[HSE06 on r2SCAN+rVV10 geometries] Pca2₁ HfO2 with La on 6.25% and P on 6.25% of the cation sites, stress-free, one quasi-random Hf28La2P2O64 cell (remark: not checked against measurements; the polar phase is strongly distorted): calculated band-gap energy (counting any defect levels) = 5.86 eV
[DFT-PBEsol] polar o-phase of ZrO2 (Pca2₁), clamped to the polar phase's (011) plane at +3% biaxial strain, in its own lowest orientation (remark: not checked against measurements): calculated band-gap energy = 3.84 eV
[HSE06 on r2SCAN+rVV10 geometries] wurtzite AlN with Sr on 8.33% of the cation sites and Sn on 8.33% of the cation sites, stress-free, one quasi-random Al40Sr4Sn4N48 cell (remark: this method missed its lab check): calculated band-gap energy (counting any defect levels) = 3.07 eV
[HSE06 on r2SCAN+rVV10 geometries] zinc blende Al0.75Sc0.25N with Mg on 4.17% of the cation sites and Zr on 4.17% of the cation sites, stress-free, one quasi-random Al32Sc12Zr2Mg2N48 cell (remark: this method missed its lab check): calculated band-gap energy (counting any defect levels) = 3.67 eV
[HSE06 on r2SCAN+rVV10 geometries] polar Pca2₁ phase of ZrO2 with 3.12 cat.% Sc and H on 1.56% of anion sites, stress-free, one quasi-random Zr31ScO63H cell, uniform polarization reversal with the polar and spacer layers swapping roles (remark: the band's highest image may be no saddle; another path to the same state is lower): calculated band-gap energy (at the transition state) = 5.94 eV
[HSE06 on r2SCAN+rVV10 geometries] Pca2₁ HfO2 with La on 9.38% and V on 9.38% of the cation sites, stress-free, one quasi-random Hf26La3V3O64 cell (remark: not checked against measurements; the polar phase is strongly distorted): calculated band-gap energy (counting any defect levels) = 3.45 eV
[DFT (LDA)] an α-In2Se3-type monolayer of Al2SSe2 (S-Al-Se-Al-Se from the bottom), the polar form is the one with its fourfold metal below, in the reversed form with its fourfold metal above, on the polar form's lattice (remark: not checked against measurements): calculated band-gap energy = 1.70 eV
[r2SCAN+rVV10] antipolar Pbca phase of ZrO2 with uncompensated oxygen vacancies at 3.12% of the oxygen sites, clamped to the polar phase's (001) plane at -2% biaxial strain, in its own lowest orientation, Zr32O62 cell (remark: not checked against measurements): calculated band-gap energy (counting any defect levels) = 1.29 eV
[HSE06 on r2SCAN+rVV10 geometries] wurtzite AlN with Mg on 16.7% of the cation sites and Zr on 16.7% of the cation sites, (0001) film at +1% biaxial strain, one quasi-random Al32Mg8Zr8N48 cell, uniform polarization reversal through the layered hexagonal structure: calculated band-gap energy (at the transition state) = 1.66 eV
[HSE06 on r2SCAN+rVV10 geometries] perovskite BaZrO3 with 2 Zr replaced by Sn in a supercell of 8 formula units, one quasi-random cell, stress-free, space group P4/mmm (remark: not checked against measurements; its symmetry isn't settled): calculated band-gap energy = 4.91 eV
[HSE06 on r2SCAN+rVV10 geometries] Zn-Ti co-doped wurtzite AlN with 8.33% Zn and 8.33% Ti on the cation sites, (0001) film at 0% biaxial strain, one quasi-random Al40Zn4Ti4N48 cell, lowest unconstrained path found for polarization reversal in 48 formula units: calculated band-gap energy (at the transition state) = 2.96 eV
[HSE06 on r2SCAN+rVV10 geometries] tetragonal (P42/nmc) HfO2 with Ba on 6.25% of the cation sites and Nb on 12.5% of the cation sites, stress-free, one quasi-random Hf26Nb4Ba2O64 cell (remark: not checked against measurements; the tetragonal cell is distorted, and is tetragonal only on average): calculated band-gap energy (counting any defect levels) = 4.39 eV